According to RPBE on r²SCAN geometries, phosphorus interstitial in amorphous WSi2 (largest interstitial voids as initial sites, relaxed, arithmetic mean over sites) (remark: not checked against measurements; a learned potential made the glass) has an E_sol (ref. bulk P) of 0.22 eV.